* formic acid (CH$_{2}$O$_{2}$): r²SCAN+rVV10 mean Bader charge (C) 1.67 e, mean Bader charge (H) 0.40 e, mean Bader charge (O) -1.24 e
* trigonal Rb$_{2}$CrAgH$_{6}$ (P-3m1, #164): r²SCAN shifted to the HSE06 gap onset of direct absorption at 1 per μm 3.71 eV, calculated onset above band gap 0.60 eV, onset of direct absorption at 10 per μm 3.99 eV, direct absorption at 589 nm 0.00 per μm, efficiency of an ideal solar cell 0.5 μm thick by direct absorption 0.6 %
* hexagonal Dy$_{6}$FeTe$_{2}$ (P-62m, #189): r²SCAN+rVV10 interband ε2 (3 eV) 10, interband ε2 (5 eV) 7.5
* hexagonal CaMg$_{3}$Cu$_{2}$ (P6/mmm, #191): r2SCAN plasma frequency 5.82 eV, rms Fermi velocity 8.21 ×10⁵ m/s, resistivity times mean free path 13.1 ×10⁻¹⁶ Ω m², lowest plasma frequency 5.08 eV, highest plasma frequency 7.07 eV, resistivity times mean free path along best axis 9.58 ×10⁻¹⁶ Ω m²
* hexagonal Ag$_{3}$InGa$_{3}$ (P6$_{3}$/mmc, #194): r2SCAN permittivity at 633 nm (ε1) -30, permittivity at 633 nm (ε2) 17
* rhombohedral Li$_{2}$InSbI$_{6}$ (R-3, #148): r²SCAN+rVV10 field gradient's asymmetry (Sb) 0.00, quadrupole coupling size (Sb) 13.8 MHz, highest NQR line (Sb) 4.13 MHz, field gradient Vzz (I) 35.7 ×10²¹ V/m², field gradient's asymmetry (I) 0.22, quadrupole coupling size (I) 594 MHz
* monoclinic MnPd$_{2}$Te$_{6}$ (C2/m, #12): r²SCAN+rVV10 quadrupole coupling size (Pd) 23.6 MHz, highest NQR line (Pd) 6.33 MHz
* Tl2USnTe4 (P2/m): r²SCAN+rVV10 calculated band gap 0.25 eV
* NbFeIrAl (F-43m): r2SCAN unscreened plasma energy of free electrons 2.60 eV, lowest plasmon 19.19 eV, sunlight absorbed by an opaque piece 48 %, daylight through a 10 nm film 20 %, mean interband ε2 from 800 to 2500 nm 30
* cubic TiIrSn (F-43m, #216): r²SCAN+SOC orbital moments (spins along a, Ti) -0.059 μB
* monoclinic Ba$_{2}$YbAg$_{5}$S$_{6}$ (C2/m, #12): r2SCAN site moments (Yb) 0.61 μB
* monoclinic K$_{5}$OCl (C2/c, #15): r²SCAN+rVV10 electrons per atom (filled shells, K 3p) 5.9, band centre from the Fermi level (filled shells, K 3p) -15.64 eV, electrons per atom (filled shells, O 2p) 5.4, band centre from the Fermi level (filled shells, O 2p) -1.99 eV, electrons per atom (filled shells, Cl 3p) 5.8, band centre from the Fermi level (filled shells, Cl 3p) -5.36 eV